DFT results

[DD-r²SCANH] NaInHfF6 (P312): theoretical electronic band gap = 7.10 eV
[PBEsol+DMFT] TaRuFe2 (P4/mmm): theoretical electronic band gap = 0.00 eV
[DD-RSH-CAM] Cs4BiPO5 (Cm): theoretical electronic band gap = 3.72 eV
[PBEsol] Be2Sn2P3Sb (C2), on the lattice of Be2Sn2P3As (remark: doubtful: the gap is so narrow that the bands may be crossed or inverted): theoretical electronic band gap = 0.08 eV